DFT results

Q: What does DFT-r2SCAN give for a neutral Al vacancy defect (site 1 of 3) in Hf2CoAl8 in P4/mmm, no. 123 (33-atom cell, μi = μi(pure element))?
A: The defect formation energy is 1.32 eV.